First-principles data

HSE06@PBE gives Cl8 S2 Sb2 Zn3 (C2/m) a calculated bandgap energy of 3.61 eV. PBE gives Ag3 Co3 Sn2 (R3m) (FM state) a calculated bandgap energy of 0.00 eV. HSE03 gives In2AlAs3 (P3m1) (-3% uniaxial strain along [1-100]) a calculated bandgap energy of 0.77 eV. B3LYP predicts that Ag1 La1 Nb2 O7 (I-4m2) (at 2.5 GPa) has a calculated bandgap energy of 2.52 eV.